{"formula": "Cu2MoSe4", "sg": "I-42m, #121", "xc": "r²SCAN+rVV10", "energy at which optical absorption first reaches 10 per micrometre [eV]": 1.630, "reflectance (589 nm) [%]": 34.39, "optical constant n at 589 nm": 3.323, "k (589 nm)": 1.254, "optical constant n at 193 nm": 1.613, "k (193 nm)": 0.988}
{"formula": "Pd4AgGa", "sg": "Cmmm", "xc": "GAM", "E_form [eV per atom]": -0.38}
{"formula": "Ce2CuO4", "sg": "I4/mmm, #139", "xc": "GGA-PBEsol", "theoretical VBM–CBM gap [eV]": 0.00}
{"formula": "In4AlP4Sb", "sg": "Imm2, #44", "case": "-1.5% biaxial strain in the (001) plane", "xc": "GFN1-xTB (tight binding)", "strain energy per atom [meV atom⁻¹]": 2.609, "mean in-plane stress σ∥ (positive = tensile) [GPa]": -1.062}
{"formula": "Ag4Cd5Al", "sg": "P4/mmm, #123", "xc": "MACE-MPA-0 (machine-learned potential)", "lowest ω_opt(Γ) (< 0 if imaginary) [cm^-1]": 19.59}
{"formula": "Ag2GeS2Te", "sg": "Imm2, #44", "xc": "PET-MAD-S 1.6 (machine-learned potential)", "E_form [eV per atom]": -0.24}
{"formula": "Hf2Ni2Zn3", "sg": "C2/m, #12", "xc": "MACE-MPA-0 (machine-learned potential)", "isotropic shear modulus μ (Hill approximation) [GPa]": 55.93, "Young's modulus (Voigt–Reuss–Hill average) [GPa]": 146.6, "polycrystalline Poisson's ratio ν (Hill average)": 0.310, "polycrystalline longitudinal sound velocity [km s⁻¹]": 4.416, "polycrystalline shear wave velocity [km s⁻¹]": 2.315, "θD from the mean sound velocity [K]": 310.9}
{"formula": "NiRhPdGa", "sg": "F-43m", "case": "-1% biaxial strain in the (001) plane", "xc": "GGA-PBEsol", "density [g/cc]": 10.80, "mean NN distance [Å]": 2.565, "smallest first-neighbour distance of palladium [Å]": 2.565, "longest Pd bond length in the first coordination shell [Å]": 2.565, "ε⊥ (normal to the (001) plane) [%]": 1.800}
{"formula": "HfZr2Ru4Ge4", "sg": "Immm", "xc": "r²SCAN", "K0 [GPa]": 191}
{"formula": "α-CaF2", "case": "+3% biaxial strain in the (110) plane, other dimensions held", "xc": "LDA", "me* [m₀]": 0.54}
{"formula": "ZnTa4In5", "sg": "P4/mmm, #123", "xc": "HSE", "theoretical VBM–CBM gap [eV]": 0.00}
{"formula": "C8H10P2", "sg": "P2_1/c, #14", "case": "at 1 GPa", "xc": "rMS-RPBEl", "theoretical direct band gap [eV]": 3.587}